O8V3Zn [Cm, #8] by r²SCAN+U -> effective DOS N_v (T = 300 K) 4.8e+20 cm⁻³, splitting between the top valence band and the next same-spin band 0.56 eV, energy offset to the valence-band maximum of the other spin channel 0.62 eV
KCoC4O4 [C2/c] by r2SCAN meta-GGA -> electron effective mass along the b axis 5.7 m0, electron effective mass at 3° from the c axis 7.8 m0
Ga4O7Rb2 [P-31m, #162] by r2SCAN meta-GGA -> E_hull 30 meV/atom, crystal binding energy relative to isolated atoms 4.54 eV atom⁻¹, ρ 5.82 g/cm3
HfTa5W6 [Immm, #71] by r2SCAN meta-GGA -> nearest-neighbour bond length d(Ta–W) 2.78 Å, nearest-neighbour bond length d(Hf–W) 2.83 Å
AgO4Se [Pnma, #62] by r2SCAN meta-GGA -> EFG V_zz (Ag) -13.2 ×10²¹ V/m², EFG asymmetry parameter η at the Ag site 0.14, EFG V_zz (Se) -6.20 ×10²¹ V/m², EFG asymmetry parameter η at the Se site 0.53
MnV5 [Imma, #74] by r2SCAN meta-GGA -> mean Bader charge on vanadium atoms 0.17 e, mean Bader charge on manganese atoms -0.87 e
Au14GeSn [Amm2, #38] by r2SCAN meta-GGA -> Ge 4s orbital occupancy per atom 1.8, occupied Ge 4s band centre relative to E_F -7.97 eV, Ge 4p orbital occupancy per atom 2.8, occupied Ge 4p band centre relative to E_F -4.22 eV
η-carbide CFe6W6 by r2SCAN meta-GGA -> C_abs/V of a small sphere in water (400–700 nm) 11 μm²/μm³, C_abs/V of a small sphere in water (700–1350 nm) 3.4 μm²/μm³
RbInBiH [R3m] by r²SCAN+rVV10 -> hole effective mass m_h* in the (001) plane 0.29 m0
CsKO3Po [P-3m1, #164] by HSE06 hybrid DFT -> calculated bandgap 4.39 eV
La6Ag5Sn [Immm] by r2SCAN meta-GGA -> EFG V_zz (Sn) 1.80 ×10²¹ V/m², EFG asymmetry parameter η at the Sn site 0.91
La7In3 [Immm] by r2SCAN meta-GGA -> formation energy per atom -0.45 eV atom⁻¹
Li5SbS4Cl2 [Amm2] by HSE06 hybrid DFT -> calculated bandgap 3.30 eV
AgCoO6Se2 [Pna21, #33] by HSE06 hybrid DFT -> calculated minimum direct band gap 2.87 eV, calculated SOC-corrected band gap 2.86 eV
F6Li2U [P-31m, #162] by r²SCAN+U -> density of states effective mass for electrons 31 m0, effective density of states for electrons at T = 300 K 4.4e+21 cm⁻³, energy offset of the next same-spin conduction band 0.00 eV, exchange splitting between the conduction band minima of the two spin channels 0.68 eV, hole density-of-states effective mass 25 m0, effective DOS N_v (T = 300 K) 3.1e+21 cm⁻³
KO6Ra2Re [P21/c, #14] by r2SCAN meta-GGA -> mean Bader charge on potassium atoms 0.82 e, mean Bader charge on radium atoms 1.67 e, mean Bader charge on rhenium atoms 3.11 e, mean Bader charge on oxygen atoms -1.21 e
AuHO2 [P-1, #2] by r²SCAN shifted to the HSE06 gap -> long-wavelength limit of the optical refractive index n_∞ 2.24, ε_∞ 5.04, refractive index at 589 nm 2.36, zero-frequency electronic birefringence Δn(0) 0.326, birefringence Δn at 589 nm 0.383, direct absorption edge (α = 1 μm⁻¹) 2.78 eV
IrSc3Zn8 [R3m, #160] by r2SCAN meta-GGA -> minimum Zn–Zn interatomic distance 2.51 Å, nearest-neighbour bond length d(Sc–Ir) 2.76 Å, nearest-neighbour bond length d(Sc–Zn) 2.87 Å
F7K3La [Cm, #8] by r2SCAN meta-GGA -> average volume per atom 19.1 Å3/atom
NiRb2S4Ta [Fddd, #70] by r²SCAN+rVV10 -> mean Bader charge on rubidium atoms 0.83 e, mean Bader charge on nickel atoms 0.50 e, mean Bader charge on tantalum atoms 1.93 e, mean Bader charge on sulfur atoms -1.02 e
Au2BaGaGe [P4/nmm, #129] by r2SCAN meta-GGA -> formation energy per atom -0.58 eV atom⁻¹
C16H12CuN4O4 [C2/c, #15] by HSE06 hybrid DFT -> calculated bandgap 3.50 eV
RhYZr [Pnma, #62] by r2SCAN meta-GGA -> formation energy per atom -0.67 eV atom⁻¹
B3FrH12Sr [P21212, #18] by r2SCAN meta-GGA -> electron effective mass along [001] 0.47 m0, conduction-band effective mass along a 0.89 m0, electron effective mass along the b axis 1.4 m0
NiRhZn3 [Cmcm, #63] by r2SCAN meta-GGA -> mean Bader charge on nickel atoms -0.15 e, mean Bader charge on rhodium atoms -0.68 e, mean Bader charge on zinc atoms 0.28 e
Ba2ZnSb2 [Cmc21] by r²SCAN+rVV10 -> conduction-band effective mass along a 0.22 m0, electron effective mass along [001] 0.40 m0, electron effective mass along the b axis 0.54 m0
AgPd6Rh [P4/mmm, #123] by r2SCAN meta-GGA -> CIELAB lightness L* 87, redness (a*) 1, CIELAB b* (+ yellow, − blue) 2, metric chroma C*_ab 3
Cl3InPb [R-3, #148] by r²SCAN shifted to the HSE06 gap + spin-orbit coupling -> direct absorption edge (α = 1 μm⁻¹) 2.83 eV, calculated E_onset − E_g 0.23 eV, direct absorption edge (α = 10 μm⁻¹) 2.93 eV, optical absorption coefficient for vertical transitions at a wavelength of 589 nm 0.00 per μm, ideal solar conversion efficiency of a 0.5 micron thick PV cell without phonon-assisted absorption 6.0 %
LiPu2S6Tl3 [C2/m, #12] by r²SCAN+rVV10 -> mean Bader charge on lithium atoms 0.91 e, mean Bader charge on thallium atoms 0.60 e, mean Bader charge on plutonium atoms 1.94 e, mean Bader charge on sulfur atoms -1.10 e
Sc4TiRh5 [P4/mmm] by r2SCAN meta-GGA -> unscreened free-carrier plasma energy ħω_p 3.70 eV, energy of the lowest plasmon mode 10.90 eV, localized surface plasmon resonance quality factor −ε_1/ε_2 at 633 nm 0.28, solar absorptivity of the opaque material 43 %, luminous transmittance T_lum for a 10 nm thin film 41 %, bandwidth of hyperbolic dispersion 0.00 eV
CaCuSbSe3 [P21/m, #11] by r2SCAN meta-GGA -> size of the Cu NMR quadrupolar coupling C_Q 12.7 MHz, position of the highest-frequency peak in the copper NQR spectrum 6.36 MHz, EFG V_zz (Sb) -6.55 ×10²¹ V/m², EFG asymmetry parameter η at the Sb site 0.35, size of the Sb NMR quadrupolar coupling C_Q 85.9 MHz, position of the highest-frequency peak in the antimony NQR spectrum 25.2 MHz
Au4GaMgZn2 [R-3m, #166] by r2SCAN meta-GGA -> unscreened free-carrier plasma energy ħω_p 8.16 eV, smallest principal Drude plasma energy ħω_p 7.98 eV, energy of the lowest plasmon mode 11.30 eV, localized surface plasmon resonance quality factor −ε_1/ε_2 at 633 nm 0.92, solar absorptivity of the opaque material 20 %, luminous transmittance T_lum for a 10 nm thin film 17 %